DFT results

When the initial uptake of (1-ethyl-1,4-cyclohexadiene)(ethylbenzene)ruthenium after the inhibitor bis(dimethylamino)dimethylsilane (100 Pa; a full layer wherever it stays) on bare TiN(100) versus amorphous SiO2 with 4.1 OH per nm² (precursor at 10 Pa) is calculated with transition-state theory on r2SCAN+rVV10 (no better than guessing on published processes) (remark: this method missed its lab check on sticking probabilities; first steps on ideal surfaces, not a film's selectivity; one patch of a glass that a learned potential made; the reference surface relaxed to a lower form; the slab has a lower form; this approach missed its lab check on selectivity; uptake on SiO2 is rough; uptake on TiN(100) is rough), the log10 of the uptake rate on TiN(100) over that on SiO2 (150 °C) is 3.5, the log10 of the uptake rate on TiN(100) over that on SiO2 (250 °C) is 3.0 and the log10 of the uptake rate on TiN(100) over that on SiO2 (350 °C) is 17.2.